First-principles data

| Crystal | Symmetry | Case | Theory | Remark | Result |
|---|---|---|---|---|---|
| MgCdZn₂S₄ | P3m1 | -1.5% isotropic strain within the (0001) plane | r2SCAN | - | directional harmonic mean hole mass ⟨1/mh*⟩⁻¹ 0.599 mₑ; total energy per atom referenced to zero strain 3.751 meV atom⁻¹; mean in-plane normal stress in the tension-positive convention -1.873 GPa |
| Zn3V2O8 | Cmce | - | PBE | - | directional harmonic mean hole mass ⟨1/mh*⟩⁻¹ 1.550 mₑ |
| GaAl₂B₃N₆ | Cm | -0.75% axial strain in the [010] direction | PBE+D3(BJ) | doubtful | directional harmonic mean hole mass ⟨1/mh*⟩⁻¹ 0.808 mₑ |
| Al₄PSbAs₂ | I4̄ | +1.6% isotropic strain within the (110) plane | r2SCAN | - | directional harmonic mean hole mass ⟨1/mh*⟩⁻¹ 0.267 mₑ; total energy per atom referenced to zero strain 5.805 meV atom⁻¹; mean in-plane normal stress in the tension-positive convention 2.411 GPa |
| Ge₄SnSiN₈ | R3m | -1% isotropic strain within the (0001) plane | revPBE | - | directional harmonic mean hole mass ⟨1/mh*⟩⁻¹ 0.714 mₑ; total energy per atom referenced to zero strain 3.522 meV atom⁻¹; mean in-plane normal stress in the tension-positive convention -5.399 GPa |
| MgZn₄O₅ | R3̄m | under +2.25% shear between [0001] and [112̄0] | PBE | - | directional harmonic mean hole mass ⟨1/mh*⟩⁻¹ 1.147 mₑ; total energy per atom referenced to zero strain 0.916 meV atom⁻¹; shear stress 1.281 GPa |
| Pb2ZrTiO6 | P4mm | - | GLLB-SC | - | directional harmonic mean hole mass ⟨1/mh*⟩⁻¹ 0.649 mₑ |
| TiSiO4 | Cmmm | on the lattice of SnSiO4 | PBEsol+U | - | directional harmonic mean hole mass ⟨1/mh*⟩⁻¹ 1.649 mₑ |
| CaCdI₄ | C2/m | - | r2SCAN | doubtful | directional harmonic mean hole mass ⟨1/mh*⟩⁻¹ 0.718 mₑ |
| CuCoOSe | R3m | - | PBE | doubtful | directional harmonic mean hole mass ⟨1/mh*⟩⁻¹ 3.731 mₑ |
| BeCd₂S₂Se | P3m1 | - | PBEsol | - | directional harmonic mean hole mass ⟨1/mh*⟩⁻¹ 0.300 mₑ |
| LaLuAl₂O₆ | P3̄m1 | under 12 GPa | r2SCAN | - | directional harmonic mean hole mass ⟨1/mh*⟩⁻¹ 2.157 mₑ |
| ScBa2NbO6 | Amm2 | - | PBE | doubtful | directional harmonic mean hole mass ⟨1/mh*⟩⁻¹ 1.661 mₑ |
| TlMnF₃ | Pm3̄m | - | PBEsol+U | doubtful | directional harmonic mean hole mass ⟨1/mh*⟩⁻¹ 3.425 mₑ |
| Li₂MgNb₂O₇ | I4/mmm | - | WC | doubtful | directional harmonic mean hole mass ⟨1/mh*⟩⁻¹ 2.056 mₑ |
| Cs₂AgSbCl₆ double perovskite | - | - | PBEsol | - | directional harmonic mean hole mass ⟨1/mh*⟩⁻¹ 0.366 mₑ |
| SnSiO₄ | P6₃ | - | PBE | - | directional harmonic mean hole mass ⟨1/mh*⟩⁻¹ 2.726 mₑ |
| GeS | - | sheet | r2SCAN | - | directional harmonic mean hole mass ⟨1/mh*⟩⁻¹ 0.636 mₑ |
| K₂PtC₂ | P3̄m1 | - | SCAN | doubtful | directional harmonic mean hole mass ⟨1/mh*⟩⁻¹ 0.415 mₑ |
| Sn2GeSeTe2 | P3m1 | +1% biaxial strain in the (0001) plane | GLLB-SC | - | directional harmonic mean hole mass ⟨1/mh*⟩⁻¹ 0.083 mₑ |
| Pb₃ZrHf₂O₉ | P3̄m1 | - | r2SCAN+rVV10 | - | directional harmonic mean hole mass ⟨1/mh*⟩⁻¹ 0.505 mₑ |
| MgZnO₂ | P4̄m2 | ε_biax = -2.4% in the (110) plane, all other strains zero | r2SCAN | - | directional harmonic mean hole mass ⟨1/mh*⟩⁻¹ 0.931 mₑ; total energy per atom referenced to zero strain 13.20 meV atom⁻¹; mean in-plane normal stress in the tension-positive convention -7.632 GPa |
| BaPbZr₂O₆ | Pmm2 | - | PBE+SOC | doubtful | directional harmonic mean hole mass ⟨1/mh*⟩⁻¹ 1.691 mₑ |
| Mg₃Cd₃SeTe₅ | P3m1 | +3.6% isotropic strain within the (101̄0) plane | GLLB-SC | - | directional harmonic mean hole mass ⟨1/mh*⟩⁻¹ 0.361 mₑ |